DFT results

compound & system & functional & remark & result \\
\hline
elementary step CH2N* → CH2* + N* on the Si-terminated (011) surface of IrSi (axes b < a < c) & - & harmonic transition-state theory on RPBE//rev-vdW-DF2 & - & log10 k_f(200 °C) in s⁻¹ -11.2; log10 k_f(300 °C) in s⁻¹ -7.2; log10 k_f(400 °C) in s⁻¹ -4.4; log10 k_b (s⁻¹ per site, unit coverages) at 300 °C 3.7 \\
Ru(PF2)2(PF3)* dissociation into Ru(PF2)(PF3)* and PF2* on Ru(0001) & - & harmonic transition-state theory on r²SCAN+rVV10//rev-vdW-DF2 & the same calculation in rev-vdW-DF2 missed its lab check on barriers; a ligand is bound by another atom than usual & log10 k_f(200 °C) in s⁻¹ 2.8; log10 k_f(300 °C) in s⁻¹ 4.6; log10 k_f(400 °C) in s⁻¹ 5.9 \\
reaction Mo((CH3)3CN)(NH2)* → Mo((CH3)3CN)(NH)* + H* on Mo/N-terminated β-Mo2N(001) & - & harmonic transition-state theory on RPBE//rev-vdW-DF2 & the program warned about an electronic state & log10 k_f(200 °C) in s⁻¹ 2.6; log10 k_f(300 °C) in s⁻¹ 4.4; log10 k_f(400 °C) in s⁻¹ 5.7; log10 k_b (s⁻¹ per site, unit coverages) at 300 °C 2.8 \\
NO(a) → N(a) + O(a) dissociation step on the Rh(211) facet & - & harmonic transition-state theory on RPBE//rev-vdW-DF2 & - & log10 k_f(200 °C) in s⁻¹ 1.6; log10 k_f(300 °C) in s⁻¹ 3.4; log10 k_f(400 °C) in s⁻¹ 4.7; log10 k_b (s⁻¹ per site, unit coverages) at 300 °C -2.8 \\
elementary step Al(N(CH3)2)3Cl* → Al(N(CH3)2)2Cl* + N(CH3)2* over the Al–Rh-terminated (110) surface of RhAl & - & harmonic transition-state theory on rev-vdW-DF2 & this method missed its lab check on barriers; the barrier may be too low, as DFT didn't follow the whole path & log10 k_f(200 °C) in s⁻¹ 5.5; log10 k_f(300 °C) in s⁻¹ 6.8; log10 k_f(400 °C) in s⁻¹ 7.7; log10 k_b (s⁻¹ per site, unit coverages) at 300 °C 1.9 \\
AlBrI3(a) → AlBrI2(a) + I(a) on the Al-terminated (110) face of Al3Ti & - & harmonic transition-state theory on RPBE//rev-vdW-DF2 & - & log10 k_f(200 °C) in s⁻¹ 5.0; log10 k_f(300 °C) in s⁻¹ 6.3; log10 k_f(400 °C) in s⁻¹ 7.3; log10 k_b (s⁻¹ per site, unit coverages) at 300 °C -1.0 \\
surface reaction Al(CH3)2_ads → Al(CH3)_ads + CH3_ads at the Al/Sc-terminated (111) surface of Al3Sc & - & harmonic transition-state theory on r²SCAN+rVV10//rev-vdW-DF2 & the same calculation in rev-vdW-DF2 missed its lab check on barriers & log10 k_f(200 °C) in s⁻¹ 4.1; log10 k_f(300 °C) in s⁻¹ 5.6; log10 k_f(400 °C) in s⁻¹ 6.6; log10 k_b (s⁻¹ per site, unit coverages) at 300 °C 5.3 \\
the reaction Al(CH3CH(CH2)CH3)3* + TiF4* → Al(CH3CH(CH2)CH3)3F* + TiF3* on Al-terminated γ-TiAl(110) & - & harmonic transition-state theory on r²SCAN+rVV10//rev-vdW-DF2 & the same calculation in rev-vdW-DF2 missed its lab check on barriers; a lower path, on which other bonds change too, may exist; a much lower path may exist; the slab's lower magnetic state isn't used; further bonds break past the saddle & lg(k_f/s⁻¹) at 200 °C, site-normalised, unit coverages -11.0; lg(k_f/s⁻¹) at 300 °C, site-normalised, unit coverages -6.5; lg(k_f/s⁻¹) at 400 °C, site-normalised, unit coverages -3.4 \\
reaction SiH* → H* + Si* on Si-terminated ZrSi2(021) (axes c < a < b) & - & harmonic transition-state theory on RPBE//rev-vdW-DF2 & - & log10 k_f(200 °C) in s⁻¹ 8.1; log10 k_f(300 °C) in s⁻¹ 8.9; log10 k_f(400 °C) in s⁻¹ 9.6; log10 k_b (s⁻¹ per site, unit coverages) at 300 °C 7.3 \\
the reaction Ti(CH3CH(CH3)OH)(CH3CH(CH3)O)2(NH2)* → Ti(CH3CH(CH3)O)2(NH2)* + CH3CH(CH3)OH* on N/Ti-terminated TiN(100) & - & harmonic transition-state theory on optB88-vdW//rev-vdW-DF2 & the same calculation in rev-vdW-DF2 missed its lab check on barriers & log10 k_f(200 °C) in s⁻¹ 7.9; log10 k_f(300 °C) in s⁻¹ 8.9; log10 k_f(400 °C) in s⁻¹ 9.6; log10 k_b (s⁻¹ per site, unit coverages) at 300 °C 11.4 \\
reaction step from Al(CH3)3* and MoO2I2* to Al(CH3)3I* and MoO2I* on the Mo(110) facet & - & harmonic transition-state theory on r²SCAN+rVV10//rev-vdW-DF2 & the same calculation in rev-vdW-DF2 missed its lab check on barriers; close to its periodic image, so may depend on the cell's size; only an estimate, as no saddle converged & lg(k_f/s⁻¹) at 200 °C, site-normalised, unit coverages -1.1; lg(k_f/s⁻¹) at 300 °C, site-normalised, unit coverages 1.5; lg(k_f/s⁻¹) at 400 °C, site-normalised, unit coverages 3.3 \\
dissociation of adsorbed AlHCl2 into adsorbed AlCl2 and H on W(110) & - & harmonic transition-state theory on rev-vdW-DF2 & this method missed its lab check on barriers & log10 k_f(200 °C) in s⁻¹ 11.6; log10 k_f(300 °C) in s⁻¹ 11.9; log10 k_f(400 °C) in s⁻¹ 12.1; log10 of the probability of reaction per surface impingement from the gas at 300 °C 0.0 \\
reaction Ru(EtCp)* → Ru(cyclo[C(CHCH3)CHCHCHCH])* + H* on Al-terminated RuAl(100) & - & harmonic transition-state theory on rev-vdW-DF2 & this method missed its lab check on barriers & log10 k_f(200 °C) in s⁻¹ 1.4; log10 k_f(300 °C) in s⁻¹ 3.4; log10 k_f(400 °C) in s⁻¹ 4.8; log10 k_b (s⁻¹ per site, unit coverages) at 300 °C 8.4 \\
reaction Ir(EtCp)(chd)* → Ir(cyclo[C(CHCH3)CHCHCHCH])(chd)* + H* on Ir(111) precovered with 7.4 O per nm² & 1.61 nm² cell, chd: 1,3-cyclohexadiene & harmonic transition-state theory on r²SCAN+rVV10//rev-vdW-DF2 & the same calculation in rev-vdW-DF2 missed its lab check on clean surfaces' barriers; includes a transfer of charge that depends on the cell, and is probably overstated; an adsorbed state may be short-lived; the barrier may be too high, as the path starts above the reactants' lowest state; may be too fast, as any rise to the separated fragments isn't counted & log10 k_f(200 °C) in s⁻¹ 4.4; log10 k_f(300 °C) in s⁻¹ 5.7; log10 k_f(400 °C) in s⁻¹ 6.7 \\
Ta(NH)F2* decomposition to TaF2* and NH* over the N-terminated (10-11) facet of epsilon-TaN & - & harmonic transition-state theory on optB88-vdW//rev-vdW-DF2 & the same calculation in rev-vdW-DF2 missed its lab check on barriers; the saddle has no imaginary mode on a rigid slab & log10 k_f(200 °C) in s⁻¹ 5.1; log10 k_f(300 °C) in s⁻¹ 6.4; log10 k_f(400 °C) in s⁻¹ 7.4; log10 k_b (s⁻¹ per site, unit coverages) at 300 °C 8.0 \\
Pt(111) surface step from PtO(acac)* to Pt(acac)* + O* & acac: acetylacetonate & harmonic transition-state theory on RPBE//rev-vdW-DF2 & - & log10 k_f(200 °C) in s⁻¹ 12.8; log10 k_f(300 °C) in s⁻¹ 13.0; log10 k_f(400 °C) in s⁻¹ 13.1; log10 k_b (s⁻¹ per site, unit coverages) at 300 °C 5.9 \\